{"compound": "gaseous Si(SiH3)Cl3", "system": "name: trichloro(silyl)silane", "method": "ωB97M-V//ωB97X-D3(BJ)", "remark": "not checked against measurements", "electron affinity (adiabatic) [eV]": 0.57, "vertical detachment energy of the anion [eV]": 2.72}
{"compound": "W(110) (clean surface)", "system": "MoCl5 adsorbed on a full inhibitor layer of trichloro(propyl)silane (bound by Si(nPr)Cl3 → SiC3H7* + 3 Cl*; 1.3 per nm²), less one molecule per cell,, cell footprint 1.48 nm²", "method": "transition-state theory on rev-vdW-DF2//r²SCAN+rVV10", "remark": "not checked against measurements; the inhibitors move aside, over an unknown barrier; with estimated vibrations", "molecular desorption activation energy from the local Arrhenius slope at 400 °C [eV]": 6.08, "log10 of the rate coefficient for molecular desorption in s⁻¹ at 250 °C": -39.9, "log10 of the rate coefficient for molecular desorption in s⁻¹ at 400 °C": -26.8, "log10 of the rate coefficient for molecular desorption in s⁻¹ at 550 °C": -18.6}
{"compound": "clean β-Si3N4(0001) surface", "system": "F atom (in F4W; bonded to W; one of 3 alike) of reacted WF6 (split into F4W (on N and Si) and 2 × F (on Si)), adsorbate coverage of 0.67 per nm²", "method": "r²SCAN ΔSCF on r²SCAN+rVV10 geometries", "remark": "its lab check passed, but had no case like this; the surface is metastable, as it has a lower form; other products may be lower; less sure, as electrons probably drifted into a level that the hole pulls down", "E_B(F 1s) (adsorbate-free surface E_vac = 0, calibrated to one experimental line) [eV]": 692.24}
{"compound": "gas-phase formation of TiBr3I and AlBrI2 from TiBr4 and AlI3 via ligand exchange", "method": "collision-limit rate theory on CCSD(T)//ωB97X-D3(BJ)", "remark": "not checked against measurements; no saddle was found, and the real rate may be far lower", "log10 k_∞ at 100 °C (upper limit, k_∞ in cm³ molecule⁻¹ s⁻¹)": -9.8, "log10 k_∞ at 200 °C (upper limit, k_∞ in cm³ molecule⁻¹ s⁻¹)": -9.8, "log10 k_∞ at 300 °C (upper limit, k_∞ in cm³ molecule⁻¹ s⁻¹)": -9.7, "log10 k_∞ at 400 °C (upper limit, k_∞ in cm³ molecule⁻¹ s⁻¹)": -9.7}
{"compound": "the gas-phase reaction MoCpEt(CO)3 → MoCpH(CO)3 + C2H4", "method": "CCSD(T)//PBE0-D3(BJ)", "remark": "not checked against measurements", "reaction enthalpy at 298 K [kJ mol⁻¹]": 50.7}
{"compound": "an isolated pair of neutral Rb and Au atoms", "system": "lowest electronic state found, relative to the separate atoms", "method": "scalar-relativistic ωB97M-V", "remark": "not checked against measurements", "pair potential V(r) at r = 1.4 Å [eV]": 42.45, "pair potential V(r) at r = 1.5 Å [eV]": 27.71, "pair potential V(r) at r = 1.6 Å [eV]": 18.00, "pair potential V(r) at r = 1.8 Å [eV]": 7.246, "pair potential V(r) at r = 2 Å [eV]": 2.294, "pair potential V(r) at r = 2.2 Å [eV]": -0.145}
{"compound": "Pt(111)/amorphous SiO2/Pt(111) MIM structure", "method": "HSE06", "remark": "one small model of the interface; run without spin", "areal density of electrons transferred to the electrode (Bader) [per nm²]": 0.06}
{"compound": "gaseous TaCl5(SMe2)", "system": "name: pentachloro(dimethyl sulfide)tantalum", "method": "r²SCAN-D4//ωB97X-D3(BJ)", "remark": "not checked against measurements; DFT may falsely share the charge between the ion's pieces", "adiabatic IP (cation fragments into a weakly bound complex) [eV]": 8.64}
{"compound": "Ru2Al3", "space_group": "#139", "system": "O_i defect", "method": "PBEsol + defect scattering theory", "remark": "not checked against measurements", "average residual resistivity per at.% over crystal directions, dilute limit [μΩ cm per at.%]": 23.9}
{"compound": "amorphous In-Ga-Zn oxide (In:Ga:Zn = 2:1:2)", "system": "Zn atom (bonded to 4 O at 1.95 to 2.20 Å), defect-free, quenched sample 3", "method": "LAK on r²SCAN geometries", "remark": "such values missed their lab check; a learned potential made the glass", "zinc-67 quadrupolar coupling C_Q [MHz]": 28.3}
{"compound": "reaction Ru(cymene)(chd)* → Ru(cyclo[CH2CHCHCHCHCH])(cymene)* + H* on Ru(0001) precovered with 10.1 H per nm²", "system": "1.59 nm² cell, chd: 1,3-cyclohexadiene, cymene: p-cymene", "method": "harmonic transition-state theory on r²SCAN+rVV10//rev-vdW-DF2", "remark": "the same calculation in rev-vdW-DF2 missed its lab check on clean surfaces' barriers; the search may have missed a lower arrangement of the layer; may be too fast, as any rise to the separated fragments isn't counted", "log10(k_f/s⁻¹) at 200 °C": 6.1, "log10(k_f/s⁻¹) at 300 °C": 7.3, "log10(k_f/s⁻¹) at 400 °C": 8.2}
{"compound": "gas-phase reaction CuCp → Cu + Cp", "method": "ωB97M-V//PBE0-D3(BJ)", "remark": "not checked against measurements", "DH_298 (bond dissociation enthalpy) [kJ mol⁻¹]": 235.2, "reaction Gibbs free energy at 298 K and 1 bar [kJ mol⁻¹]": 191, "reaction Gibbs free energy at 500 K and 1 bar [kJ mol⁻¹]": 161, "reaction Gibbs free energy at 700 K and 1 bar [kJ mol⁻¹]": 132}
{"compound": "AlCpCl2 adsorbed on Al/Ni-terminated NiAl(110)", "method": "rev-vdW-DF2", "remark": "this method missed its lab check on binding energies", "adsorption Gibbs free energy ΔG_ads(T, p) at T = 200 °C and p = 10 Pa, harmonic approximation [eV]": -0.36, "adsorption Gibbs free energy ΔG_ads(T, p) at T = 300 °C and p = 10 Pa, harmonic approximation [eV]": -0.10, "adsorption Gibbs free energy ΔG_ads(T, p) at T = 400 °C and p = 10 Pa, harmonic approximation [eV]": 0.17}
{"compound": "one In atom filling a single Pt vacancy 1.0 Å beneath the Si-terminated (011) facet of PtSi", "system": "c > a > b cell setting, In does not stay on the site when relaxed", "method": "RPBE on rescaled rev-vdW-DF2 geometries", "remark": "the same calculation in rev-vdW-DF2 missed its lab check on pure metals", "substitutional impurity formation energy (μ_In set by gaseous InH3 minus 3/2 H2, μ_Pt by bulk solid Pt) [eV]": -0.40}
{"compound": "BH2OCH(CH2N(CH3)2)(CH3) adsorbate on the Cu(111) slab", "method": "rev-vdW-DF2", "C-N bond length of the adsorbed species [Å]": 1.48}
{"compound": "surface site with coordination number 5 on α-AlF3(01-12)", "system": "ligand transfer F* + GeCl4 → Cl* + GeFCl3, which hands Cl to a top Al atom (originally bonded to 5 F), simulation cell with a 1.92 nm² cross-section parallel to the surface", "method": "r²SCAN+rVV10", "remark": "this method missed its lab check on barriers; a lower path may exist; the ligand ends on another atom", "overall activation barrier including product desorption (maximum energy increase from any state to a subsequent one) [eV]": 1.16}